Computed values

K2ZrGe2O6 in C2/m
functional: DFT (r2SCAN)
electron mass (at 12° from [101]): 0.41 m_e
electron mass (along b): 0.80 m_e
electron mass (at 12° from [10−1]): 1.1 m_e